Simulation summary

At the r2SCAN+rVV10 level, Tl2PbHgI6 (space group P1) shows a d_NN(Hg–I) of 2.82 Å, a d_NN(Pb–I) of 3.02 Å and a d_NN(Tl–I) of 3.41 Å.
At the r2SCAN+rVV10 shifted to the HSE06 gap level, C6H10N4O (space group P-1) shows a principal index of refraction at λ = 589 nm with vibration direction 46° from c of 1.46, an index of refraction at 28° to the b-axis for a wavelength of 589 nm of 1.67 and an index of refraction at 589 nm along a principal axis tilted 30° from a of 1.82.
According to r2SCAN+rVV10, SrTeO3·H2O (space group P21/c) has a m_e* at 12° from [101] of 1.5 m₀, a m_e* at 16° from [10−1] of 2.0 m₀ and an electron effective mass along [010] of 3.9 m₀.
According to r²SCAN, AuGa2 (space group Fm-3m) has a calculated energy band gap of 0.00 eV. Experiment gives it a band gap of 0 eV (CaF2 type, a metal, no gap).
According to r²SCAN, BaAg(CO3)2 (space group C2/c) has an effective mass of holes normal to the (100) plane of 1.7 m₀, a b-axis hole mass m_h,b of 16 m₀ and a m*_h,∥c of 18 m₀.
At the r2SCAN+rVV10 level, K2AuSb (space group Cmcm) shows a single-crystal elastic constant C44 of 19.2 GPa, a single-crystal elastic constant C55 of 7.0 GPa and a single-crystal elastic constant C66 of 4.0 GPa.
According to r²SCAN, Ca2 Ge3 Zn1 (space group P63/mmc) has a spectral position of the reflectivity minimum of 430 nm and a minimum reflectance of the dip of 48 %.
At the r²SCAN level, Al1 Ni5 Sc6 (space group Cmmm) shows an electric field gradient V_zz at Al of -0.68 ×10²¹ V/m², an EFG asymmetry (Al) of 0.61, a magnitude of the Al quadrupole coupling constant of 2.43 MHz and a highest ν_NQR(Al) of 0.684 MHz.
At the r²SCAN level, As6 Nb5 Ti5 (space group Amm2) shows an intensity reflection coefficient at 450 nm of 53 %, an intensity reflection coefficient at 550 nm of 57 %, an intensity reflection coefficient at 633 nm of 58 % and an intensity reflection coefficient at 650 nm of 59 %.
At the r²SCAN level, Ga7 Y2 (space group P-3m1) shows a ρ × λ (worst axis) of 25.6 ×10⁻¹⁶ Ω m².
According to r²SCAN, O4 Pt3 (space group Pm-3n) has a Pt 5d contribution to N(E_F) in states per eV per Pt atom of 0.74 and an O 2p contribution to N(E_F) in states per eV per O atom of 0.44.
According to r²SCAN, Au4 Na4 Rb3 (space group Immm) has a colour parameter L* of 63, a color coordinate a* of -2, a CIELAB yellow-blue coordinate b* of 12 and a colour coordinate C* (CIELAB) of 12.
According to r2SCAN+rVV10 shifted to the HSE06 gap, Br8 Cd2 Cs1 Np1 (space group P-3) has a real part of the refractive index at 589 nm with the electric field perpendicular to c of 1.85 and a c-axis refractive index at 589 nm of 1.91.
According to r²SCAN, Ta3Nb4W2 (space group C2/m) has a σ_abs/V for a small spherical nanoparticle in water at λ = 400–700 nm of 13 μm²/μm³ and a σ_abs/V for a small spherical nanoparticle in water at λ = 700–1350 nm of 5.1 μm²/μm³.
At the r2SCAN with spin–orbit coupling level, C9H17NO2 (space group P-1) shows a spin splitting of the valence band of 0.00 meV, a valence-band spin-splitting constant of 0.00 eV Å, an energy separation of the spin-split conduction bands of 0.00 meV and a k-linear conduction-band spin-splitting coefficient of 0.00 eV Å.
At the r2SCAN+rVV10 level, Ga1 H8 N4 Na1 (space group P21/c) shows a K/G of 2.29, a longitudinal wave speed c_L of 3.18 km s⁻¹, a transverse speed of sound of 1.67 km s⁻¹, an average sound velocity of 1.87 km s⁻¹, a Debye temperature of 262 K and a minimum lattice contribution to the thermal conductivity of 0.81 W m-1 K-1.